Computed values

When PbGeI4 (C2/m) is calculated with r2SCAN shifted to the HSE06 gap + spin-orbit coupling, the index of refraction for 589 nm light polarized perpendicular to the bc-plane is 2.85, the refractive index along the b axis at 589 nm is 3.08 and the index of refraction along c at a wavelength of 589 nm is 3.12.
When PbInS2Cl (P2_1/m) is calculated with r2SCAN+rVV10 shifted to the HSE06 gap, the index of refraction at 589 nm approximately perpendicular to the bc-plane is 2.48, the principal index of refraction at λ = 589 nm with vibration direction 5° from c is 2.60 and the refractive index along the b axis at 589 nm is 2.82.
We ran r2SCAN+U+rVV10 shifted to the HSE06 gap on V3Cl8 (C2/m) and found that its refractive index at 589 nm for light polarized at 7° to a is 1.57, its refractive index along the b axis at 589 nm is 1.74 and its refractive index approximately perpendicular to (001) at a wavelength of 589 nm is 1.98.
When GeSi (C2/m) is calculated with r2SCAN shifted to the HSE06 gap, the refractive index along the b axis at 589 nm is 4.04, the RI at 589 nm (along a) is 4.34 and the index of refraction along c at a wavelength of 589 nm is 4.61.
When CsHgAuS2 (cesium mercury gold sulfide) (Cmme) is calculated with r2SCAN+rVV10 shifted to the HSE06 gap, the RI at 589 nm (along a) is 2.61, the refractive index along the b axis at 589 nm is 2.50 and the index of refraction along c at a wavelength of 589 nm is 2.64.
We ran r2SCAN shifted to the HSE06 gap + spin-orbit coupling on K8Bi2Se (potassium bismuth selenide) (Immm) and found that its RI at 589 nm (along a) is 2.66, its refractive index along the b axis at 589 nm is 2.87 and its index of refraction along c at a wavelength of 589 nm is 2.85.
When MgGeO3 (Pmma) is calculated with r2SCAN shifted to the HSE06 gap, the RI at 589 nm (along a) is 1.75, the refractive index along the b axis at 589 nm is 1.75 and the index of refraction along c at a wavelength of 589 nm is 1.76. When MgGeO3 (phase not stated) is measured, the refractive index is 1.755 (at 589 nm, middle principal value).
When InSeI (indium selenoiodide) (P3m1) is calculated with r2SCAN+rVV10 shifted to the HSE06 gap, the refractive index at 589 nm (E ⊥ c) is 2.88 and the index of refraction along c at a wavelength of 589 nm is 2.83.
We ran r2SCAN+rVV10 shifted to the HSE06 gap on C20H8S2 (P2_1/c) and found that its refractive index along the b axis at 589 nm is 2.39, its principal index of refraction at λ = 589 nm with vibration direction 7° from c is 2.57 and its index of refraction at 589 nm approximately perpendicular to the bc-plane is 2.77.
When Bi2WO6 (bismuth tungstate) (Aea2) is calculated with r2SCAN shifted to the HSE06 gap, the RI at 589 nm (along a) is 2.43, the refractive index along the b axis at 589 nm is 2.45 and the index of refraction along c at a wavelength of 589 nm is 2.38.
When Ni(NH3)2C2O4 (C2/c) is calculated with r2SCAN+U+rVV10 shifted to the HSE06 gap, the refractive index at 589 nm for light polarized at 22° to a is 1.51, the refractive index along the b axis at 589 nm is 1.60 and the principal index of refraction at λ = 589 nm with vibration direction 16° from c is 1.64.
When huntite CaMg3(CO3)4 is calculated with r2SCAN shifted to the HSE06 gap, the refractive index at 589 nm (E ⊥ c) is 1.70 and the index of refraction along c at a wavelength of 589 nm is 1.52. As measured, it has a refractive index of 1.622 (huntite, at 589 nm, in the basal plane) and a refractive index of 1.615 (huntite, at 589 nm, along c).
We ran r2SCAN+U shifted to the HSE06 gap on NaMn2H2Si3BO11 (P-1) and found that its 589 nm refractive index along an indicatrix axis inclined at 37° to b is 1.63, its principal index of refraction at λ = 589 nm with vibration direction 41° from c is 1.64 and its refractive index at 589 nm for light polarized at 31° to a is 1.65.
We ran r2SCAN shifted to the HSE06 gap + spin-orbit coupling on Mg3AlSb3 (magnesium aluminum antimonide) (Pnma) and found that its RI at 589 nm (along a) is 5.07, its refractive index along the b axis at 589 nm is 4.77 and its index of refraction along c at a wavelength of 589 nm is 5.09.
We ran r2SCAN+rVV10 shifted to the HSE06 gap on KHgPdCl6 (potassium mercury palladium chloride) (C2) and found that its principal index of refraction at λ = 589 nm with vibration direction 23° from c is 2.12, its 589 nm refractive index along an indicatrix axis inclined at 28° to b is 2.18 and its refractive index at 589 nm for light polarized at 26° to a is 2.31.
We ran r2SCAN+rVV10 shifted to the HSE06 gap on RbCu2ICl2 (P2_1/m) and found that its principal index of refraction at λ = 589 nm with vibration direction 36° from c is 1.97, its refractive index along the b axis at 589 nm is 1.98 and its refractive index at 589 nm for light polarized at 15° to a is 2.05.
We ran r2SCAN+rVV10 shifted to the HSE06 gap on Bi2O2BrCl (P4mm) and found that its refractive index at 589 nm (E ⊥ c) is 2.56 and its index of refraction along c at a wavelength of 589 nm is 2.35.
We ran r2SCAN+rVV10 shifted to the HSE06 gap on Ce3ScO4Br4 (Amm2) and found that its RI at 589 nm (along a) is 2.01, its refractive index along the b axis at 589 nm is 2.02 and its index of refraction along c at a wavelength of 589 nm is 1.94.
We ran r2SCAN shifted to the HSE06 gap + spin-orbit coupling on Sr3BiV3O12 (strontium bismuth vanadium oxide) (C2/m) and found that its refractive index at 589 nm for light polarized at 10° to a is 2.13, its refractive index along the b axis at 589 nm is 2.16 and its principal index of refraction at λ = 589 nm with vibration direction 37° from c is 2.18.
We ran r2SCAN shifted to the HSE06 gap on RuAsSe (P2_1/c) and found that its refractive index along the b axis at 589 nm is 4.42, its principal index of refraction at λ = 589 nm with vibration direction 38° from c is 4.57 and its refractive index at 589 nm for light polarized at 16° to a is 5.12.
We ran r2SCAN+rVV10 shifted to the HSE06 gap on RbTl2TaSe4 (I-42m) and found that its refractive index at 589 nm (E ⊥ c) is 2.83 and its index of refraction along c at a wavelength of 589 nm is 2.54.
When GdZn3N3 (gadolinium zinc nitride) (P6_3/mmc) is calculated with r2SCAN shifted to the HSE06 gap, the refractive index at 589 nm (E ⊥ c) is 2.83 and the index of refraction along c at a wavelength of 589 nm is 2.76.
When KAgMoCl6 (P-31c) is calculated with r2SCAN+U+rVV10 shifted to the HSE06 gap, the refractive index at 589 nm (E ⊥ c) is 1.86 and the index of refraction along c at a wavelength of 589 nm is 1.92.
When Co(IO3)2·4H2O (P21/c) is calculated with r2SCAN+rVV10 shifted to the HSE06 gap, the refractive index along the b axis at 589 nm is 1.73, the refractive index at 589 nm for light polarized at 22° to a is 1.78 and the principal index of refraction at λ = 589 nm with vibration direction 31° from c is 1.82.
When C7H10N2O (Pca2_1) is calculated with r2SCAN+rVV10 shifted to the HSE06 gap, the RI at 589 nm (along a) is 1.73, the refractive index along the b axis at 589 nm is 1.95 and the index of refraction along c at a wavelength of 589 nm is 1.69.
We ran r2SCAN+rVV10 shifted to the HSE06 gap on ZnInGaTe2Se2 (P1) and found that its 589 nm refractive index along an indicatrix axis inclined at 48° to b is 3.12, its refractive index at 589 nm for light polarized at 23° to a is 3.18 and its principal index of refraction at λ = 589 nm with vibration direction 25° from c is 3.30.
We ran r2SCAN shifted to the HSE06 gap on Ca2MgNpO6 (calcium magnesium neptunium oxide) (P2_1/c) and found that its principal index of refraction at λ = 589 nm with vibration direction 4° from c is 2.01, its refractive index along the b axis at 589 nm is 2.02 and its index of refraction at 589 nm approximately perpendicular to the bc-plane is 2.03.
We ran r2SCAN shifted to the HSE06 gap on BiZnF5 (C2/c) and found that its index of refraction along c at a wavelength of 589 nm is 1.63, its refractive index along the b axis at 589 nm is 1.63 and its index of refraction for 589 nm light polarized perpendicular to the bc-plane is 1.66.
We ran r2SCAN+U+rVV10 shifted to the HSE06 gap on TlMoCl6 (thallium molybdenum chloride) (R-3m) and found that its refractive index at 589 nm (E ⊥ c) is 2.87 and its index of refraction along c at a wavelength of 589 nm is 2.53.
When SrCo3(PO4)3 (Imma) is calculated with r2SCAN+U shifted to the HSE06 gap, the RI at 589 nm (along a) is 2.80, the refractive index along the b axis at 589 nm is 2.05 and the index of refraction along c at a wavelength of 589 nm is 2.17.
We ran r2SCAN+U+rVV10 shifted to the HSE06 gap on CsTlWCl6 (cesium thallium tungsten chloride) (P312) and found that its refractive index at 589 nm (E ⊥ c) is 1.94 and its index of refraction along c at a wavelength of 589 nm is 1.87.
When Cs2VI2Br4 (I4/mmm) is calculated with r2SCAN+U+rVV10 shifted to the HSE06 gap, the refractive index at 589 nm (E ⊥ c) is 2.16 and the index of refraction along c at a wavelength of 589 nm is 1.70.